Simulation summary

GaIn$_4$P$_3$As$_2$ (R3m, #160), -1.5% uniaxial strain along [11-20] / GFN1-xTB (tight binding) / strain energy 1.090 meV per atom / uniaxial stress (tension positive) -0.927 GPa
NiCdC$_2$O$_6$ (R-3, #148), -1% biaxial strain in the (0001) plane / PBEsol+DMFT / largest long-lived d-shell local moment in the paramagnetic state 1.873 μB / largest instantaneous d-shell magnetic moment 1.907 μB
Pt9MgAl2 (P-3m1), on the lattice of Pt9Al2Ga / r2SCAN / near-Fermi-level density of states (DOS, window half-width ≈ 0.4 eV) 0.609 states/eV per atom
CoRhMo$_2$ (Pmmm, #47), +3.6% uniaxial strain along [001], other dimensions held / PET-MAD-S 1.6 (machine-learned potential) / lowest zone-centre optic mode frequency (negative when imaginary) 112.5 1/cm
Al$_4$Pt$_3$Co (R3, #146), at 4.5 GPa / PBEsol (remark: without LO-TO splitting) / highest-frequency Γ mode without LO–TO splitting 387 1/cm
Rh$_5$Pt (P-62m, #189) / PET-OMat-S (machine-learned potential) / lowest zone-centre optic mode frequency (negative when imaginary) 114.5 1/cm
cubic Co₄MnY (F4̄3m, No. 216) / r2SCAN / formation energy -0.2 eV per atom
RuFrF$_6$ (R-3m, #166) / MS0 / calculated band gap E$_g$ 2.1 eV
LaCaCsBr$_6$ (P312, #149) / PBEsol / lowest zone-centre optic mode frequency (negative when imaginary) 18.53 1/cm / mean clamped-ion dielectric constant 2.841 / long-wavelength index of refraction (isotropic average) 1.686 / refractive index difference n$_e$ − n$_o$ -0.079
PtCu (P4/mmm, #123) / r²SCAN-L / volume 14 Å³ per atom
GeH$_3$Cl (Cmc2$_1$, #36), at 1.5 GPa / G0W0+BSE / binding energy E$_{bind}$ of the lowest momentum-direct exciton 1.012 eV / energy of the first bright exciton 6.927 eV / refractive index at 589 nm including excitonic effects 1.778
Ga$_2$Se$_3$ (Imm2, #44), on the lattice of Ga2S3 / r2SCAN / nearest-neighbor distance averaged over all atoms 2.338 Å / mean distance between the Se site and its first-shell neighbors 2.375 Å
InAl2B2As5 (R3m), +1.12% shear strain between [11-20] and [0001] / PET-OMat-S (machine-learned potential) / lowest zone-centre optic mode frequency (negative when imaginary) 34.85 1/cm
Sn$_2$LiKBr$_6$ (R3, #146) / PBEsol / volume 32 Å³ per atom
Zn$_3$Mg$_2$S$_4$Te (R3m, #160), +1.5% biaxial strain in the (0001) plane, other dimensions held / HSE06 / calculated minimum direct band gap 1.174 eV / strain energy 4.301 meV per atom / mean in-plane stress σ$_∥$ (positive = tensile) 1.945 GPa
Co2AlSi (Fm-3m), +1.6% biaxial strain in the (110) plane / PBEsol / near-Fermi-level density of states (DOS, window half-width ≈ 0.2 eV) 0.372 states/eV per atom / mean magnitude of the group velocity on the Fermi surface 4.813 10⁵ m/s / degree of spin polarisation around E$_F$ 36.17 % / largest local magnetic moment (spin contribution) 0.603 μB / strain energy 6.699 meV per atom / mean in-plane stress σ$_∥$ (positive = tensile) 6.056 GPa